Simulation summary

Q: What does r2SCAN on r2SCAN+rVV10 geometries give for a freestanding (011)-oriented HfO₂ thin film 12 cation layers thick, cut from the ferroelectric orthorhombic Pca2_1 phase (polar axis c, with 1 × (OH⁻ added on the positive face and H⁺ added on the negative face) per 37 Å² cell) (remark: not checked against measurements)?
A: The surface energy (mean of both faces, relative to the crystal and free H2O at 0 K) is 1.25 J/m^2, the relative energy (references: bulk monoclinic P21/c and free H₂O, 0 K) is 302.3 meV per cation, the bulk energy of the parent phase with respect to monoclinic P21/c bulk is 61.7 meV per cation and the H₂O adsorption energy per pair of charges placed on the faces, relative to the clean slab (negative if exothermic) is -4.084 eV.